Computed values

GGA-PBE run on cubic Cs2TaCl6(111) surface (Fm-3m, no. 225), 18.4 Å film finished: density of states N(E) averaged over approximately EF ± 0.2 eV = 1.032 states/eV per atom
GGA-PBE run on magnesium oxide, thin (001)-oriented layer, about 8 Å thick, with Te for the outermost O finished: density of states N(E) averaged over approximately EF ± 0.2 eV = 0.295 states/eV per atom
GGA-PBEsol run on rhombohedral HfNiSi4(11-20) surface (R-3m, no. 166), 5.5 Å film finished: density of states N(E) averaged over approximately EF ± 0.2 eV = 0.508 states/eV per atom
PW91 run on tetragonal KCoMnAs2(100) surface (I-4m2, no. 119), 3.8 Å film finished: density of states N(E) averaged over approximately EF ± 0.2 eV = 0.489 states/eV per atom, near-EF spin polarization = -53.06 %, largest local magnetic moment (spin contribution) = 3.548 Bohr magnetons